DFT results

r2SCAN run on rhombohedral GeTe (germanium telluride) (R3m, no. 160), polar rhombohedral structure, in biaxial tension in (10-10), equal strains in the plane, free along its normal finished: initial slope of the equibiaxial stress–strain curve = 58 GPa